{"formula": "rubidium pentafluoroantimonate(III)", "sg": "Cmcm", "xc": "DFT-r2SCAN", "Rb 4p electron count per atom (filled states)": 6.0, "rubidium 4p band centre (filled states only, valence band top at zero) [eV]": -8.69, "Sb 5s electron count per atom (filled states)": 1.6, "antimony 5s band centre (filled states only, valence band top at zero) [eV]": -5.14, "Sb 5p electron count per atom (filled states)": 1.3, "antimony 5p band centre (filled states only, valence band top at zero) [eV]": -3.65}
{"formula": "Li2BaZn2Si2", "sg": "R-3m", "xc": "DFT-r2SCAN", "R(450 nm) [%]": 39, "R(550 nm) [%]": 33, "R(633 nm) [%]": 33, "R(650 nm) [%]": 33}
{"formula": "Hf3Ti3Sn", "sg": "P63/m", "xc": "DFT-r2SCAN", "total magnetic moment per atom [μ_B/atom]": 0.03}
{"formula": "Mg3Ir5B2", "sg": "P4/mbm", "xc": "DFT-r2SCAN", "remark": "elastically unstable", "ρ_calc [g cm⁻³]": 13.3}
{"formula": "ScOsO4", "sg": "P21/c", "xc": "DFT-r2SCAN", "energy above the convex hull [meV atom⁻¹]": 0.0, "cohesive energy per atom [eV atom⁻¹]": 6.18, "ρ_calc [g cm⁻³]": 7.25, "ΔH_f (incl. SOC) [eV atom⁻¹]": -2.263}
{"formula": "LaRhF6", "sg": "Fm-3m", "xc": "DFT-r2SCAN", "mean Bader atomic volume of lanthanum [Å3]": 19.6, "mean Bader atomic volume of rhodium [Å3]": 12.0, "mean Bader atomic volume of fluorine [Å3]": 16.6}
{"formula": "Tl8SeI3Cl3", "sg": "R-3m", "xc": "r2SCAN+rVV10", "Tl 6s electron count per atom (filled states)": 1.9, "thallium 6s band centre (filled states only, valence band top at zero) [eV]": -4.32, "Tl 6p electron count per atom (filled states)": 0.9, "Se 4p electron count per atom (filled states)": 4.5, "selenium 4p band centre (filled states only, valence band top at zero) [eV]": -1.43, "I 5p electron count per atom (filled states)": 5.2}
{"formula": "caesium platinide", "sg": "P6_3/mmc", "xc": "DFT-r2SCAN", "cell volume per atom [Å3/atom]": 38.0}